[DFT-PBEsol] wurtzite Al₀.₇₅Sc₀.₂₅N with 2.08% Zn and 2.08% Si on the cation sublattice, 0 GPa, Al₃₄Sc₁₂SiZnN₄₈ quasirandom supercell, single configuration: √(C33^D/ρ) = 8.99 km s⁻¹
[DFT-HSE06] wurtzite Al₀.₇₅Sc₀.₂₅N with 8.33% Zn and 8.33% Hf on the cation sublattice, 0 GPa, Al₂₈Sc₁₂Hf₄Zn₄N₄₈ quasirandom supercell, single configuration: √(C33^D/ρ) = 7.73 km s⁻¹